Simulation summary

With PBEsol, we obtain for Ir_i in iridium monosilicide in Pnma, no. 62 (remark: the same calculation in r2SCAN missed its lab check on diffusion in compounds; the perfect crystal would probably distort at 0 K; a lower path may exist; the crystal distorts easily, so it may depend on the cell; may not be converged with the cell's size) a diffusion activation energy Q along the a axis, defect formation plus migration, stoichiometric composition at 300 °C of 4.04 eV and a c-axis diffusion activation energy Q, E_f + Em, stoichiometric composition at 300 °C of 4.04 eV.